Calculated properties

Within EV93, In1 S3 Sb1 [R3c, No. 161] is found to have a CBM effective mass of 2.58 m_e.

ordered Na1.5Li0.5BeS2 [Cm, No. 8] was studied in DFT (PBEsol), where its CBM effective mass equals 0.34 m_e.